Computed values

## BaSrHf₂O₆ [P4/mmm]
SCAN results
electron effective mass: 0.48 electron masses

## Pb₂HfTiO₆ [P4mm], +1% biaxial strain in the (001) plane
DFT-PBE results
remark: doubtful
electron effective mass: 1.06 electron masses